Computed values

Task: estimate the the study of adsorption in HSE06 (starting from r2SCAN's structures) result for the (001) surface of RbCa3FeTa3O13 (P21).
Answer: H2O adsorption energy (HSE06) -0.62 eV